Computed values

| Compound | Space group | Case | Theory | Remark | Result |
|---|---|---|---|---|---|
| tetragonal CaPtSn | #129 | - | HSE06 | - | density of states within about 0.2 eV of the Fermi level 0.451 states/eV per atom |
| rhombohedral Na$_{2}$RuBr$_{6}$ | #148 | - | rVV10 | - | magnetic moment 0.22 μB per atom |
| tetragonal MgAg$_{2}$SnS$_{4}$ | #121 | - | r2SCAN | - | volume 23.9 Å³ per atom |
| AgGaGeO4 | I-4 | on the lattice of AgAlGeO4 | HSE06 | - | computed band gap 2.87 eV |
| Cr2AlB | P63/mmc | +1.6% uniaxial strain along [11-20], other dimensions held | SevenNet-0 (machine-learned potential) | without LO-TO splitting | highest zone-center phonon 857 cm⁻¹ |
| rhombohedral Li$_{2}$NaInCl$_{6}$ | #146 | - | rSCAN | doubtful: it includes the strain energy of another functional's geometry | formation energy -1.78 eV per atom |
| InAl2BSb4 | R3m | - | BLYP | - | density of states within about 0.2 eV of the Fermi level 0.065 states/eV per atom |
| Mg3Pd2CuGa3 | P-62m | - | r2SCAN | - | formation energy -0.45 eV per atom |
| K2MnCl4Br2 | I4/mmm | +1.2% biaxial strain in the (001) plane | r2SCAN+rVV10 | - | largest spin moment on one atom 3.126 μB |
| tetragonal Sr$_{2}$Fe$_{2}$OS$_{2}$Cl$_{2}$ | #139 | +2% uniaxial strain along [001], other dimensions held | r2SCAN+SOC | - | magnetic moment 0.89 μB per atom |
| rhombohedral Mg$_{4}$OTe$_{3}$ | #160 | - | PBEsol | doubtful | mean electronic relative permittivity 5.838; long-wavelength refractive index (mean over directions) 2.416 |
| orthorhombic Cd$_{4}$ZnS$_{4}$Te | #44 | - | Stillinger-Weber (force field) | - | lowest optical phonon at the zone centre (negative if imaginary) 48.21 cm⁻¹ |
| tetragonal Cs$_{2}$CaCl$_{2}$I$_{2}$ | #139 | - | MACE-MPA-0 (machine-learned potential) | - | elastic constant C44 3.20 GPa; Poisson's ratio (Hill average) 0.291; longitudinal speed of sound in a polycrystal 2.530 km/s; transverse speed of sound in a polycrystal 1.373 km/s; elastic Debye temperature 131.1 K |
| tetragonal ScAg$_{2}$Ga$_{2}$ | #139 | - | HSE06 | - | computed band gap 0.00 eV |
| SnPt3S8 | P-3m1 | - | rVV10 | doubtful: the gap is so narrow that the bands may be inverted | electron effective mass 0.65 electron masses |
| rhombohedral CsGaC$_{2}$S$_{6}$ | #148 | - | r2SCAN | - | hole mass (harmonic mean over directions) 1.388 m_e |
| BeHg4Se5 | I-4 | - | PET-OMat-S+D3(BJ) (machine-learned potential) | - | lowest optical phonon at the zone centre (negative if imaginary) 23.66 cm⁻¹; mean lattice thermal conductivity at 300 K 0.439 W/(m K); lattice thermal conductivity across the c axis at 300 K 0.413 W/(m K); lattice thermal conductivity along the c axis at 300 K 0.492 W/(m K); mean lattice thermal conductivity at 300 K with a single isotope of each element 0.440 W/(m K) |
| cubic BaSrScAsO$_{6}$ | #216 | - | MACE-MPA-0 (machine-learned potential) | - | shear modulus (Hill average) 97.74 GPa; Young's modulus (Hill average) 240.8 GPa; elastic constant C11 263.2 GPa; elastic constant C12 93.00 GPa; elastic constant C44 107.2 GPa; Poisson's ratio (Hill average) 0.232 |
| SrAu2CuSn | I-4m2 | - | r2SCAN | - | volume 22.5 Å³ per atom |
| orthorhombic CsLiTe | #62 | - | PET-OMat-S (machine-learned potential) | without LO-TO splitting | highest zone-center phonon 372 cm⁻¹ |
| monoclinic LaSc$_{2}$F$_{3}$At$_{6}$ | #8 | - | rVV10 | - | computed band gap 1.23 eV |
| tetragonal LiHg$_{2}$TlS$_{4}$ | #121 | - | PET-MAD-S 1.6 (machine-learned potential) | - | bulk modulus 44 GPa |
| tetragonal RbNaS | #129 | +1% uniaxial strain along [001] | PBEsol | - | lowest optical phonon at the zone centre (negative if imaginary) 65.25 cm⁻¹; mean lattice thermal conductivity at 300 K 1.477 W/(m K); lattice thermal conductivity across the c axis at 300 K 1.608 W/(m K); lattice thermal conductivity along the c axis at 300 K 1.214 W/(m K); mean lattice thermal conductivity at 300 K with a single isotope of each element 1.480 W/(m K) |
| trigonal BiGaSeO$_{6}$ | #149 | on the lattice of BiGaTeO6 | HSE06+BSE | - | refractive index at 589 nm with excitons 2.523 |